DFT results

PBEsol predicts that a tetragonal Pd₆CuAs(100) slab (I4/mmm, No. 139) (thickness t = 10.1 Å) has a density of states N(E) averaged over approximately EF ± 0.2 eV of 0.751 states/eV per atom.

PBEsol gives a slab cut parallel to the (001) plane of BaIr₄In₆ (~10 Å thick, indexed on the ordered crystal's axes, outermost In replaced by Ga) a density of states N(E) averaged over approximately EF ± 0.2 eV of 0.651 states/eV per atom.

PBEsol gives a tetragonal CaRhSb₂(100) slab (P4/nmm, No. 129) (thickness t = 10.8 Å) (remark: doubtful) a density of states N(E) averaged over approximately EF ± 0.2 eV of 0.466 states/eV per atom.

LDA predicts that a slab cut parallel to the (010) plane of Ca₂PdAu (~9 Å thick, indexed on the ordered crystal's axes, outermost Au replaced by Pt) has a density of states N(E) averaged over approximately EF ± 0.2 eV of 0.310 states/eV per atom.

mBEEF predicts that a (001) film of ZrTaSi (about 7 Å thick (on the ordered crystal's own axes), with Hf for the outermost Zr) has a density of states N(E) averaged over approximately EF ± 0.2 eV of 0.527 states/eV per atom.

HSE06 predicts that an orthorhombic TiV₂C₂(010) slab (Immm, No. 71) (thickness t = 8.0 Å) has a density of states N(E) averaged over approximately EF ± 0.2 eV of 0.322 states/eV per atom.

PBEsol predicts that a (001) film of Y5Ir2 (about 7 Å thick, with Ru for the outermost Ir) has a density of states N(E) averaged over approximately EF ± 0.2 eV of 0.932 states/eV per atom.

HSE06 gives a tetragonal La₂Sc₄Ge₃O₂(101) slab (I4/mmm, No. 139) (thickness t = 8.4 Å) a density of states N(E) averaged over approximately EF ± 0.2 eV of 0.363 states/eV per atom.

HSE06 gives a tetragonal ScZr₄Ru₅(110) slab (P4/mmm, No. 123) (thickness t = 9.1 Å) a density of states N(E) averaged over approximately EF ± 0.2 eV of 0.619 states/eV per atom.

PBEsol gives hexagonal Mg₄IrPtSi₂ (P6̄m2, No. 187) a density of states N(E) averaged over approximately EF ± 0.2 eV of 0.163 states/eV per atom, a VRH shear modulus G of 72.36 GPa, a VRH-averaged elastic modulus E of 178.9 GPa, an elastic stiffness c11 of 258.3 GPa, an elastic stiffness c12 of 114.2 GPa and an elastic stiffness c13 of 40.47 GPa.

vdW-DF2 gives the (110) surface of LaCoPdSb2 (P4/nmm) (6.8 Å film) a density of states N(E) averaged over approximately EF ± 0.2 eV of 0.874 states/eV per atom.

PBEsol gives an orthorhombic FePd₅(010) slab (Cmmm, No. 65) (thickness t = 22.9 Å) a density of states N(E) averaged over approximately EF ± 0.2 eV of 0.944 states/eV per atom, a near-EF spin polarization of -30.24 % and a maximum site-projected spin moment of 3.355 Bohr magnetons.